1. AcScTeO6 [P312], +2% uniaxial strain along [0001]: r2SCAN (remark: without LO-TO splitting) highest Γ-point phonon frequency 692 cm^-1
2. ordered Zn0.25Hg0.75Te [Amm2]: r2SCAN (remark: without LO-TO splitting) highest Γ-point phonon frequency 158 cm^-1
3. AlBN2 [Pmn2_1]: r2SCAN (remark: without LO-TO splitting) highest Γ-point phonon frequency 996 cm^-1
4. Co5NiTi [P4/mmm]: PBEsol (remark: without LO-TO splitting) highest Γ-point phonon frequency 299 cm^-1
5. ZnAg5 [Pmmm]: PBEsol (remark: without LO-TO splitting) highest Γ-point phonon frequency 176 cm^-1
6. CdLiRbTe2 [I-4m2]: PBEsol (remark: without LO-TO splitting) highest Γ-point phonon frequency 278 cm^-1
7. Al5B2P2N5 [R3m]: PET-MAD-S 1.6 (machine-learned potential) (remark: without LO-TO splitting) highest Γ-point phonon frequency 1163 cm^-1
8. Cd3PClI2 [Pm]: PBEsol (remark: without LO-TO splitting) highest Γ-point phonon frequency 343 cm^-1
9. PtIr5 [Cmmm], +2% biaxial strain in the (001) plane, other dimensions held: PBEsol (remark: without LO-TO splitting) highest Γ-point phonon frequency 182 cm^-1
10. Sc6As2PSb3 [C2/m]: MACE-MPA-0 (machine-learned potential) (remark: without LO-TO splitting) highest Γ-point phonon frequency 282 cm^-1
11. Al2NP [P3m1]: r2SCAN (remark: without LO-TO splitting) highest Γ-point phonon frequency 776 cm^-1
12. MgIrGa [I4mm], +1% biaxial strain in the (001) plane: r2SCAN (remark: without LO-TO splitting) highest Γ-point phonon frequency 325 cm^-1
13. lanthanum copper oxysulfide [Cmme]: r2SCAN (remark: without LO-TO splitting) highest Γ-point phonon frequency 473 cm^-1
14. ordered Mg0.25Zn0.75S [R3m], on the lattice of MgZn3Se4: r2SCAN (remark: without LO-TO splitting) highest Γ-point phonon frequency 327 cm^-1
15. In3AuBa2 [Cm], +1.5% biaxial strain in the (001) plane: PBEsol (remark: without LO-TO splitting) highest Γ-point phonon frequency 132 cm^-1
16. AuNb7 [P4/mmm], at 8 GPa: r2SCAN (remark: without LO-TO splitting) highest Γ-point phonon frequency 258 cm^-1
17. Al4NPAs2 [P-4m2]: PBEsol (remark: without LO-TO splitting) highest Γ-point phonon frequency 502 cm^-1
18. Hg3PbTeSe3 [Cm], on the lattice of CdHg3TeSe3: PBEsol (remark: without LO-TO splitting) highest Γ-point phonon frequency 183 cm^-1
19. CoAlGe [P4/nmm], +2% biaxial strain in the (110) plane, other dimensions held: r2SCAN (remark: without LO-TO splitting) highest Γ-point phonon frequency 335 cm^-1
20. SnSi5 [Cmc2_1]: PET-OMAD-S (machine-learned potential) (remark: without LO-TO splitting) highest Γ-point phonon frequency 492 cm^-1
21. GeSn2Se6 [C2/m]: r²SCAN+rVV10 (remark: without LO-TO splitting) highest Γ-point phonon frequency 266 cm^-1
22. CrB-type yttrium monosilicide: SevenNet-0 (machine-learned potential) (remark: without LO-TO splitting) highest Γ-point phonon frequency 290 cm^-1
23. LaInCN2O2 [P3m1]: r2SCAN (remark: without LO-TO splitting) highest Γ-point phonon frequency 2102 cm^-1
24. Ga4AlN5 [Imm2]: PBEsol (remark: without LO-TO splitting) highest Γ-point phonon frequency 720 cm^-1
25. Ru3TaB [Pm-3m]: PBEsol (remark: without LO-TO splitting) highest Γ-point phonon frequency 703 cm^-1
26. RhPb2 [I4/mcm], on the lattice of RhSn2: PBEsol (remark: without LO-TO splitting) highest Γ-point phonon frequency 234 cm^-1
27. Mo4TaCN4 [P3m1]: SevenNet-0 (machine-learned potential) (remark: without LO-TO splitting) highest Γ-point phonon frequency 619 cm^-1
28. YLi2O6I [R-3], at 8 GPa: PBEsol (remark: without LO-TO splitting) highest Γ-point phonon frequency 778 cm^-1
29. ordered In0.5Al0.5P [R3m]: optPBE-vdW (remark: without LO-TO splitting) highest Γ-point phonon frequency 428 cm^-1
30. platinum trifluoride [R-3c]: BLYP (remark: without LO-TO splitting) highest Γ-point phonon frequency 461 cm^-1
31. ordered Cd0.25Hg0.5Zn0.25S [Cm], -1.5% uniaxial strain along [100]: PBEsol (remark: without LO-TO splitting) highest Γ-point phonon frequency 316 cm^-1
32. PdSrH4 [Immm], +4.5% shear strain between [001] and [100]: HSEsol (remark: without LO-TO splitting) highest Γ-point phonon frequency 1989 cm^-1